Computed values

We ran PBEsol on rescaled r²SCAN geometries on cleavage through a sheet of interstitial N in the (10-10) plane of AlN (P63mc) (wurtzite structure, 1.62 N per nm² or 1 per 4 primitive cells of the plane, neutral cell, cut between atomic planes 1.79 Å apart, with Al and N outermost on both sides) (remark: not checked against measurements; may depend on the slab's thickness) and found that its relaxed ΔW_sep per N atom (bulk-to-surface E_seg, negative if embrittling) is -2.13 eV, its relative shift of the relaxed separation work from the pure-crystal value is -11.7 % and its relaxed cleavage energy (sum over both faces) is 4.14 J m-2.

When decohesion at a (0001) layer of interstitial nitrogen atoms in Ru (P6₃/mmc) (3.95 N per nm² or 1 per 4 primitive cells of the plane, neutral cell, cut between atomic planes 2.13 Å apart) is calculated with r²SCAN+rVV10 on r²SCAN geometries (remark: not checked against measurements), the relaxed ΔW_sep per N atom (bulk-to-surface E_seg, negative if embrittling) is -2.92 eV, the relative shift of the relaxed separation work from the pure-crystal value is -28.3 % and the relaxed cleavage energy (sum over both faces) is 4.68 J m-2.